Simulation summary

Q: What does r²SCAN0 give for CaSnBi2O8 (Imm2) (remark: doubtful: it includes the strain energy of another functional's geometry)?
A: The energy relative to the Cmmm order is 49.40 meV/atom.

Q: What does MACE-MPA-0 (machine-learned potential) give for Y4AsP2Sb (P2/m)?
A: The energy relative to the Cmmm order is -26.23 meV/atom.

Q: What does r²SCAN+D3(BJ) give for GaTaO4 (P-421m) (remark: doubtful: it includes the strain energy of another functional's geometry)?
A: The energy relative to the Cmmm order is 2.063 meV/atom.

Q: What does MACE-MPA-0 (machine-learned potential) give for NiNb2O6 (P42/mnm)?
A: The energy relative to the Cmmm order is -23.89 meV/atom.

Q: What does HSE06 give for Ca2SiTe4 (Imma) (Imma configuration, 46% heteroatomic pairs) (remark: doubtful: it includes the strain energy of another functional's geometry)?
A: The energy relative to the Cmmm order is 180.9 meV/atom.

Task: estimate the WC result for Sc4Te3Se (Fm-3m) (remark: doubtful: it includes the strain energy of another functional's geometry).
Answer: energy relative to the Cmmm order 52.31 meV/atom

Task: estimate the HSE12s result for Ba3CaTe2Se2 (Pm) (remark: doubtful: it includes the strain energy of another functional's geometry).
Answer: energy relative to the Cmmm order -38.52 meV/atom

Q: What does SevenNet-0 (machine-learned potential) give for YTaBi2O8 (Imm2) (remark: doubtful: the cells may differ in a second way, such as a distortion that only some of them made, so their differences needn't come from the stated change)?
A: The energy relative to the Cmmm order is -12.48 meV/atom.

Task: estimate the HSE06 result for Zr3TiSe8 (Immm).
Answer: energy relative to the Cmmm order 1.139 meV/atom

Q: What does MACE-MPA-0 (machine-learned potential) give for Sc4GeTe3 (Cmmm) (P2/m ordered phase)?
A: The energy relative to the Cmmm order is 0.000 meV/atom.

Q: What does HISS give for Sr2Ni4Mg3Zn3 (P6/mmm) (remark: doubtful: it includes the strain energy of another functional's geometry)?
A: The energy relative to the Cmmm order is 10.29 meV/atom.

Q: What does PET-OMat-S (machine-learned potential) give for MnFeCo6 (I4/mmm)?
A: The energy relative to the Cmmm order is -1.877 meV/atom.

Task: estimate the N12 result for MgCd3O4 (Cmmm) (Imma ordered phase).
Answer: energy relative to the Cmmm order -0.051 meV/atom

Task: estimate the AM05 result for WAlO4 (Imm2) (remark: doubtful: it includes the strain energy of another functional's geometry).
Answer: energy relative to the Cmmm order 59.73 meV/atom

Task: estimate the PBEsol result for Pb4SSeTe2 (P2/m).
Answer: energy relative to the Cmmm order -44.35 meV/atom

Q: What does r2SCAN give for Na2PbI4 (Imma) (Imma configuration, 46% heteroatomic pairs)?
A: The energy relative to the Cmmm order is 38.97 meV/atom.

Task: estimate the HSE06 result for Zn2PtO4 (Imma) (Imma configuration, 46% heteroatomic pairs) (remark: doubtful: it includes the strain energy of another functional's geometry).
Answer: energy relative to the Cmmm order 226.2 meV/atom